DFT results

[r2SCAN] La2Pd3Sn4Zn in C222, no. 21, Ge atom occupying a Sn lattice site (Ge_Sn) (site 1 of 3), site fraction 1/12: average DOS within approximately ±0.4 eV of the Fermi level = 0.416 states/eV per atom
[HSE06] MoS8Ti2Zr in C2/m, no. 12: average DOS within approximately ±0.4 eV of the Fermi level = 0.143 states/eV per atom, spin polarization P close to the Fermi level = 87.64 %, maximum local spin moment = 1.437 μ_B
[PBEsol] AuNb6Ru in Pm-3, no. 200, neutral Ru-site vacancy (V_Ru), 32-atom host supercell: average DOS within approximately ±0.4 eV of the Fermi level = 0.992 states/eV per atom
[PBEsol] Al3Ir2NiY3 in P31m, no. 157, neutral Al interstitial (Al_i), 27-atom host supercell: average DOS within approximately ±0.4 eV of the Fermi level = 0.550 states/eV per atom